{"compound": "ordered InCl0.75Br0.25", "space_group": "P4/mmm", "system": "at a pressure of 3 GPa", "method": "GGA-PBEsol", "unit cell dimension a [Å]": 3.675, "cell length c [Å]": 14.58, "ρ [g cm⁻³]": 5.444, "avg. NN distance r_NN [Å]": 3.161, "shortest bond length from In to its first coordination sphere [Å]": 3.147, "maximum first-shell bond length around indium [Å]": 3.900}
{"compound": "InScAl2N4", "space_group": "P-42m", "method": "GGA-PBE", "ρ [g cm⁻³]": 4.370, "avg. NN distance r_NN [Å]": 1.983, "unit cell dimension a [Å]": 4.629, "cell length c [Å]": 4.784, "average distance from the Sc site to its 4 nearest neighbors [Å]": 2.093}